HSE06 hybrid DFT run on Co4FeZr (No. 216) finished: electronic density of states near the Fermi level (within about 0.4 eV) = 0.403 states/eV per atom, spin polarization near the Fermi level = -10.36 %, maximum local spin moment = 3.321 Bohr magnetons
HSE06 hybrid DFT run on Co7Si (No. 225), Al(Si) center, 1/4 substitution finished: electronic density of states near the Fermi level (within about 0.4 eV) = 0.270 states/eV per atom, spin polarization near the Fermi level = -9.02 %, cell spin magnetic moment = 44.79 Bohr magnetons, maximum local spin moment = 1.724 Bohr magnetons
DFT (PBEsol) run on PtBaGe3 (No. 42) finished: electronic density of states near the Fermi level (within about 0.4 eV) = 0.328 states/eV per atom
r2SCAN+SOC run on PdHfSb (No. 62), Bi(Sb) center, 1/8 substitution finished: electronic density of states near the Fermi level (within about 0.4 eV) = 0.378 states/eV per atom
HSE06 hybrid DFT run on PdPtFe2Si2 (No. 99), Zn(Fe) center, 1/8 substitution finished: electronic density of states near the Fermi level (within about 0.4 eV) = 0.298 states/eV per atom, spin polarization near the Fermi level = -7.61 %, cell spin magnetic moment = 17.39 Bohr magnetons, maximum local spin moment = 2.904 Bohr magnetons
AM05 run on Al3ZnRu2 (No. 123), Li(Zn) center, 1/4 substitution (remark: doubtful) finished: electronic density of states near the Fermi level (within about 0.4 eV) = 0.361 states/eV per atom
r2SCAN meta-GGA run on D019 Fe3Ge (P63/mmc), Mn substituting for Ge, 1 in 6 finished: electronic density of states near the Fermi level (within about 0.4 eV) = 0.602 states/eV per atom, spin polarization near the Fermi level = -34.17 %, cell spin magnetic moment = 46.99 Bohr magnetons, maximum local spin moment = 3.486 Bohr magnetons
DFT (PBEsol) run on Cu8WTi7 (No. 38) finished: electronic density of states near the Fermi level (within about 0.4 eV) = 0.643 states/eV per atom